Simulation summary

When MoCo2Ni [I-4m2, No. 119] is calculated with PET-OMat-S (machine-learned potential), the E_form is -0.01 eV per atom.
When Zr3SnO8 [P-43m, No. 215] is calculated with MACE-MPA-0 (machine-learned potential), the E_form is -3.05 eV per atom.
We ran r2SCAN meta-GGA on a (100)-oriented Au4In surface [I4/m, No. 87] (slab thickness = 6.6 Å) and found that its workfunction is 4.68 eV.
When Pd substituting for Si in Ta2Si [I4/mcm] (1 in 8) is calculated with PBEsol+DMFT, the maximum long-time d-shell magnetic moment in the paramagnetic phase is 0.015 μB and the instantaneous d-shell moment (maximum over sites) is 0.910 μB.